DFT results

Calculations on Bi$_{2}$Pd$_{9}$Mn (P4/mmm, tetragonal) with DFT-r2SCAN yield a calculated energy band gap of 0.00 eV.